DFT results

monoclinic Y₅GeSe₅ in C2/m was studied in r²SCAN+rVV10, where its density ρ equals 5.29 g/cm³, its formation energy with respect to competing phases equals -20 meV atom⁻¹, its E_coh equals 5.59 eV per atom and its N(EF) equals 0.20 per eV per atom.